Simulation summary

DFT-LDA predicts that ZrTaC2 in R-3m has a formation energy of -0.9 eV/atom. r²SCANh gives monoclinic NiBiKTeO₆ in #7 a formation energy of -1.4 eV/atom. r2SCAN meta-GGA gives orthorhombic Mn₈Ge in #63 a formation energy of 0.0 eV/atom. r2SCAN meta-GGA gives monoclinic V₃Bi₂K₃O₁₂ in #15 a formation energy of -2.3 eV/atom. r²SCAN+rVV10 predicts that rhombohedral boron arsenide (BAs) in #166 has a formation energy of -0.1 eV/atom. r2SCAN meta-GGA predicts that monoclinic CuRb₁₇C₁₈O₁₈N₁₈ in #5 has a formation energy of -1.1 eV/atom. r²SCAN+rVV10 gives cubic In₃₂GeBi₃₀Te in #215 a formation energy of 0.0 eV/atom. r2SCAN meta-GGA gives tetragonal AlCuCa₂O₃S in #129 a formation energy of -2.6 eV/atom.